First-principles data

Within GGA-PBE, the (010) surface of Si2N2O (Cmc21) (8.3 Å film) (remark: doubtful: it includes the strain energy of another functional's geometry) is found to have a surface energy per unit area of 2.03 J/m². Within HSE, trigonal O2 Sn1 (#154) is found to have a computed smallest direct gap of 3.352 eV. Measurements on O2 Sn1 (rutile, P42/mnm) find a band gap of 3.5 eV.